Relaxed structures from a DFT study of the reaction H2O* → OH* + H* on Rh(211) precovered with 1.7 (MeCp) per nm²

They can include metastable forms and reference structures, such as a clean host or a free molecule. Learned potentials proposed many of the starting structures, and made any amorphous part.

A slab (C18H21Rh120), relaxed in rev-vdW-DF2 with the first 60 atoms held:
159
Lattice="13.4753 0 0 -2.6951 13.2031 0 0 0 25" pbc="T T F"
Rh 6.738 0 6
Rh -0.27 1.32 6
Rh 6.199 2.641 6
Rh -0.808 3.961 6
Rh 5.66 5.281 6
Rh -1.347 6.601 6
Rh 5.121 7.922 6
Rh -1.887 9.242 6
Rh 4.582 10.562 6
Rh -2.426 11.883 6
Rh 2.156 0.44 6.778
Rh 8.624 1.76 6.778
Rh 1.617 3.081 6.778
Rh 8.085 4.401 6.778
Rh 1.078 5.721 6.778
Rh 7.546 7.042 6.778
Rh 0.539 8.362 6.778
Rh 7.007 9.682 6.778
Rh 0 11.002 6.778
Rh 6.468 12.323 6.778
Rh 11.05 0.88 7.556
Rh 4.043 2.2 7.556
Rh 10.511 3.521 7.556
Rh 3.504 4.841 7.556
Rh 9.972 6.161 7.556
Rh 2.965 7.482 7.556
Rh 9.433 8.802 7.556
Rh 2.426 10.122 7.556
Rh 8.894 11.443 7.556
Rh 1.887 12.763 7.556
Rh 0 0 8.334
Rh 6.468 1.32 8.334
Rh -0.539 2.641 8.334
Rh 5.929 3.961 8.334
Rh -1.078 5.281 8.334
Rh 5.39 6.601 8.334
Rh -1.617 7.922 8.334
Rh 4.851 9.242 8.334
Rh -2.156 10.562 8.334
Rh 4.312 11.883 8.334
Rh 8.894 0.44 9.112
Rh 1.887 1.76 9.112
Rh 8.355 3.081 9.112
Rh 1.347 4.401 9.112
Rh 7.816 5.721 9.112
Rh 0.808 7.042 9.112
Rh 7.277 8.362 9.112
Rh 0.27 9.682 9.112
Rh 6.738 11.002 9.112
Rh -0.269 12.323 9.112
Rh 4.312 0.88 9.89
Rh 10.78 2.2 9.89
Rh 3.773 3.521 9.89
Rh 10.241 4.841 9.89
Rh 3.234 6.161 9.89
Rh 9.702 7.482 9.89
Rh 2.695 8.802 9.89
Rh 9.163 10.122 9.89
Rh 2.156 11.443 9.89
Rh 8.624 12.763 9.89
Rh 6.722 -0.001 10.662
Rh 13.195 1.32 10.662
Rh 6.188 2.634 10.662
Rh 12.653 3.957 10.669
Rh 5.64 5.276 10.661
Rh 12.115 6.597 10.655
Rh 5.102 7.917 10.659
Rh 11.572 9.237 10.655
Rh 4.561 10.563 10.664
Rh 11.033 11.886 10.662
Rh 2.139 0.459 11.421
Rh 8.608 1.743 11.417
Rh 1.606 3.07 11.426
Rh 8.062 4.385 11.397
Rh 1.055 5.716 11.424
Rh 7.525 7.035 11.383
Rh 0.516 8.343 11.413
Rh 6.983 9.689 11.389
Rh -0.029 10.998 11.398
Rh 6.438 12.33 11.421
Rh 11.047 0.88 12.191
Rh 4.045 2.204 12.187
Rh 10.518 3.501 12.199
Rh 3.502 4.847 12.212
Rh 9.972 6.151 12.176
Rh 2.964 7.476 12.187
Rh 9.425 8.813 12.175
Rh 2.43 10.111 12.193
Rh 8.889 11.47 12.199
Rh 1.885 12.778 12.192
Rh 13.469 0.005 13.023
Rh 6.469 1.331 13.039
Rh 12.934 2.63 13.026
Rh 5.926 3.97 13.03
Rh 12.388 5.282 13.039
Rh 5.389 6.606 13.04
Rh 11.843 7.92 13.034
Rh 4.851 9.231 13.029
Rh 11.298 10.565 13.028
Rh 4.305 11.887 13.043
Rh 8.329 3.111 13.682
Rh 1.319 4.389 13.668
Rh 7.795 5.731 13.693
Rh 7.259 8.349 13.687
Rh 0.229 9.699 13.673
Rh 6.721 10.967 13.675
Rh -0.297 12.287 13.668
Rh 8.842 0.428 13.835
Rh 0.737 7.049 13.818
Rh 1.833 1.735 13.902
Rh 3.769 3.502 14.438
Rh 10.176 4.866 14.411
Rh 9.64 7.471 14.412
Rh 9.114 10.076 14.409
Rh 2.099 11.426 14.397
Rh 4.271 0.831 14.475
Rh 10.718 2.21 14.469
Rh 3.153 6.154 14.467
Rh 2.619 8.809 14.459
Rh 8.557 12.726 14.49
C 9.006 0.47 15.997
C 1.821 0.959 15.987
C 1.765 2.388 16.034
C 0.852 7.151 15.976
H 0.961 0.297 16.095
H 0.847 2.958 16.187
C 1.888 6.134 16.245
H 7.97 0.254 16.287
C 3.201 0.55 16.319
C 9.592 1.802 16.27
C 3.115 2.905 16.348
H -0.192 6.972 16.257
C 1.497 8.452 16.269
H 6.279 10.822 16.268
C 7.378 12.685 16.316
C 3.988 1.735 16.538
H 1.629 5.117 16.532
C 11.286 0.21 16.581
C 10.988 1.642 16.568
H 8.986 2.664 16.555
C 3.125 6.793 16.555
C 2.887 8.242 16.58
H 0.926 9.333 16.571
H 0.735 12.777 16.754
H 5.927 2.601 16.926
C 7.036 11.338 16.884
H 11.623 2.39 17.047
H 3.252 3.789 16.98
H 3.986 6.337 17.049
H 4.842 9.043 16.973
H 7.918 10.682 16.957
H 3.529 10.238 17.103
H 9.465 12.992 17.081
H 5.828 0.849 17.23
C 5.277 1.797 17.303
C 3.801 9.19 17.296
H 6.61 11.459 17.9
H 5.077 1.996 18.372
H 3.759 9.014 18.387
